compound, symmetry, experiment, functional, ordinary refractive index, refractive index for polarisation parallel to the c-axis
CaZrO3, "R3c, #161", "CaZrO3 (orthorhombic perovskite, Pnma): refractive index 2.06 (at 589 nm, greatest principal value)", r2SCAN, 2.047, 2.007